First-principles data

DFT-PBEsol gives a (001) slab of lutetium sesquitelluride (Lu₂Te₃) in Fddd, no. 70 (12.6 Å thick layer) an E_surf of 0.42 J/m^2. DFT-r2SCAN gives CaYPt₂ in Fm3̄m, no. 225 a DOS within ~0.2 eV of E_F of 0.416 states/eV per atom and an average Fermi velocity of 8.491 10⁵ m/s. DFT-r2SCAN gives MgSc₂Hf(112̄0) surface in R3̄m, no. 166 (11.1 Å thick layer) a WF of 3.24 eV. DFT-r2SCAN gives Y2VIr2Rh in C2/m an enthalpy of formation of -0.87 eV atom⁻¹. DFT-r2SCAN gives the neutral point defect v(Cu) in Ba₂CuF₆ in Cmce, no. 64 (36-atom simulation cell) a mean radial displacement of the defect's first coordination shell (positive outward) of 0.284 angstrom and a maximum host-atom displacement Δr_max of 0.692 angstrom. DFT-HSE06 predicts that the neutral point defect Nbᵢ in HfNbInC in P3̄m1, no. 164 (32-atom simulation cell) has a DOS within ~0.4 eV of E_F of 0.315 states/eV per atom. MS0 gives Fr5RbH2Cl4 in P3m1 (far pair) (remark: doubtful: it includes the strain energy of another functional's geometry) a defect–defect interaction energy (negative if attractive) of 0.022 eV. N12 predicts that Zr2Ni3 in Cmce has an enthalpy of formation of -0.39 eV atom⁻¹. TM gives LaScTiIr₂ in I4̄m2, no. 119 a DOS within ~0.2 eV of E_F of 0.940 states/eV per atom. r2SCAN+D3(BJ) predicts that the neutral point defect v(Zr) (site 1 of 2) in Zr₃Pd₄Sb₄ in I4̄2m, no. 121 (relative to the pure elements, supercell of 33 atoms) (remark: doubtful: it includes the strain energy of another functional's geometry) has a formation enthalpy of 4.49 eV. DFT-r2SCAN gives Ti₁₂NiAl₃ in P4/mmm, no. 123 a unit-cell parameter a of 4.006 angstrom and a lattice parameter c of 16.10 angstrom. rVV10 predicts that N substituting for Se in 2H-TaSe2 in P63/mmc (1 in 16) has a DOS within ~0.4 eV of E_F of 0.648 states/eV per atom. DFT-r2SCAN predicts that the point defect Fe(Nb) in B-diniobium pentoxide in C2/c, no. 15 (substituted fraction x = 1/8) has a net magnetic moment of the simulation cell (spin only) of 3 μB and a maximum local spin moment of 2.029 μB. MVS predicts that LiVSi₂O₆ pyroxene has a net spin moment of 0.20 Bohr magnetons per atom. EAM (force field) gives Fe₃Co₂Pt in P3̄m1, no. 164 a bulk modulus of 229 GPa. rMS-RPBEl gives the point defect Sn(Al) (site 1 of 3) in GaAl₃N₂As₂ in Pm, no. 6 (substituted fraction x = 1/12) a DOS within ~0.4 eV of E_F of 0.092 states/eV per atom.